DFT results

Calculations on SnPb7Se8 (Fm-3m) (biaxially strained by -1% in the (001) plane) with GFN1-xTB (tight binding) yield an energy relative to the unstrained cell of 4.736 meV/atom and a mean in-plane stress, positive in tension of -3.053 GPa.